DFT results

Formula; Case; Functional; Remark; Core-level Ca 2p binding-energy shift (relative to the perfect crystal) [eV]
fluorite CaF2; vacancy on the Ca sublattice, charge -2, atom: Ca with 8 F at 2.25 to 2.40 Å, 3.8 Å from the defect; HSE06 ΔSCF on r2SCAN geometries; such values missed their lab check, which had only other elements; -1.09